crystal; symmetry; system; method; cell volume per atom [Å^3/atom]
orthorhombic Al2GaNAs2; Immm; under 2 GPa; SevenNet-0 (machine-learned potential); 15